Calculated properties

[rMS-RPBEl] P1 Pd1 S1 (#198), (001) slab, 14.5 Å slab: N(E) within ~0.2 eV of EF = 0.337 states/eV per atom
[HSE06+D3(BJ)] Cl2 Lu2 Sn1 (#164), ultrathin sheet, thickness 1 layer: N(E) within ~0.2 eV of EF = 0.127 states/eV per atom
[rVV10] S2 Se4 Sn2 Ti1 (#12), ultrathin sheet, thickness 1 layer: N(E) within ~0.2 eV of EF = 0.227 states/eV per atom
[GGA-PBEsol] Al2 Cu1, film with its surfaces parallel to the (010) planes, approx. thickness: 8 Å, orientation: {110} (parent cubic basis) (remark: doubtful): N(E) within ~0.2 eV of EF = 0.304 states/eV per atom
[HSE] Mo1 Nb1 W1 (#12), (100) slab, 7.8 Å slab: N(E) within ~0.2 eV of EF = 0.679 states/eV per atom
[r²SCAN] In2 Se6 Ta3 (#155), (10-11) slab, 5.0 Å slab: N(E) within ~0.2 eV of EF = 0.261 states/eV per atom
[DFT-LDA] Ti3W4 (R-3m): N(E) within ~0.2 eV of EF = 1.163 states/eV per atom
[HSE] Ti2WNi (P4/mmm), (110) surface, 6.6 Å film: N(E) within ~0.2 eV of EF = 0.867 states/eV per atom